Simulation summary

Calculations on the reaction Al-O + H2 → Al-H + H-O of one molecule with one Al-O bond in glassy Al3O3N (at one 1.76 Å bond picked as typical, with the attacked Al bonded to 2 O and 2 N, and the leaving O to 3 Al at angles of 93° and 137° to the bond, before the molecule comes) with r2SCAN+rVV10 (remark: a learned potential made the glass) yield a Bader charge of the attacked Al of 2.43 e and a Bader charge of the leaving O of -1.68 e.